DFT results

At the DFT-r2SCAN level, the (121) surface plane of Zr4Ru (space group I4/m) shows an E_surf of 1.67 J m-2.
At the DFT-PBEsol level, the (110) surface plane of Be2As2O7 (space group Cmmm) shows an ionisation energy of 7.55 eV.
According to r2SCAN+rVV10, the (0001) surface plane of LiYZn2S4 (space group P-3m1) has an E_surf of 0.49 J m-2.
At the r2SCAN+rVV10 level, BiRuTaO7 (space group P2_1) shows a mean atomic volume of 12.3 Å³ per atom.
At the HSE06+D3 level, ErH2(BH4) (space group P-1) (remark: 4f levels left out) shows a calculated direct band gap of 2.38 eV.
At the DFT-r2SCAN level, SrCrTiO6 (space group P-1) shows a mean atomic volume of 12.7 Å³ per atom.
At the DFT-r2SCAN level, FeCoGe4 (space group P4/nbm) shows a mean atomic volume of 14.2 Å³ per atom.
At the DFT-r2SCAN level, Zr2Mn5Sn3 (space group Cm) shows a D_calc of 6.98 g/cm³, a ΔE vs. competing phases of 157 meV atom⁻¹, an E_coh of 3.85 eV atom⁻¹ and a DOS at the Fermi level of 0.51 per eV per atom.